Calculated properties

[HISS] RbCO3 (space group R-3c): computed Eg = 0.0 eV
[HISS+SOC] AuAg3CsRbP2 (space group Cm): computed Eg = 1.6 eV
[SCAN+rVV10] Al2MgSiO6 (space group R-3): electron effective mass m* = 0.40 m_e
[AM05] CoSi (space group Immm), +1.12% shear strain between [010] and [001]: density of states N(E) averaged over approximately EF ± 0.2 eV = 0.556 states/eV per atom, ⟨vF⟩ = 3.026 10⁵ m/s
[DFT-r2SCAN] TiNbVW (space group F-43m), -1.5% biaxial strain in the (001) plane: volume per atom = 16 Å³/atom
[DFT-HSE06] CoSrO6I (space group P312) (remark: without LO-TO splitting): top zone-centre optical mode = 738 cm^-1
[DFT-r2SCAN] GaN, +4.5% shear strain between [1-100] and [11-20]: lowest zone-center optical phonon frequency (negative if imaginary) = 140.0 cm^-1
[DFT-r2SCAN] wurtzite BeO (space group P63mc), -2% biaxial strain in the (10-10) plane (remark: without LO-TO splitting): top zone-centre optical mode = 910 cm^-1 [measured: unstrained BeO (bromellite, P63mc): highest zone-centre phonon 1097 cm⁻¹ (Raman)]
[MACE-MPA-0 (machine-learned potential)] MnSnNi10 (space group C2/m): lowest zone-center optical phonon frequency (negative if imaginary) = 84.82 cm^-1
[EV93] Mg3HgS4 (space group Cmmm) (remark: doubtful): hole effective mass (harmonic mean over directions) = 0.525 m_e
[r2SCAN+D3(BJ)] V2CSe2 (space group R-3m): volume per atom = 15 Å³/atom
[DFT-HSE06] Rb2LiTcO4 (space group I-4): heat of formation = -1.7 eV/atom
[DFT-HSE06] RhAl3 (space group Pm-3n): density of states N(E) averaged over approximately EF ± 0.2 eV = 0.117 states/eV per atom
[DFT (LDA)] Cd2OS (space group P3m1), at 1 GPa: volume per atom = 20 Å³/atom
[DFT-HSE06] antiperovskite La3InN (space group Pm-3m): density of states N(E) averaged over approximately EF ± 0.4 eV = 0.353 states/eV per atom
[DFT-r2SCAN] BiKRbCs (space group F-43m) (remark: without LO-TO splitting): top zone-centre optical mode = 93 cm^-1